Calculated properties

crystal & symmetry & case & theory & result \\
\hline
tetragonal Mg₂AgSn₂ & No. 141 & - & revTPSS & electronic density of states near the Fermi level (within about 0.2 eV) 0.415 states/eV per atom \\
NbWS4 & P-6m2 & +4.5% biaxial strain in the (0001) plane, other dimensions held & PBE+D3(BJ) & electronic density of states near the Fermi level (within about 0.2 eV) 0.484 states/eV per atom; strain energy per atom 58.58 meV per atom; mean in-plane normal stress in the tension-positive convention 10.38 GPa \\
tetragonal SrFePbBi & No. 139 & - & GGA-PBE & electronic density of states near the Fermi level (within about 0.2 eV) 1.059 states/eV per atom; largest local magnetic moment (spin contribution) 2.337 Bohr magnetons \\
monoclinic TaW₂Mo₂ & No. 12 & under biaxial strain of +1.6% in the (001) plane, other dimensions fixed & r²SCAN & electronic density of states near the Fermi level (within about 0.2 eV) 0.416 states/eV per atom; strain energy per atom 15.16 meV per atom; mean in-plane normal stress in the tension-positive convention 9.277 GPa \\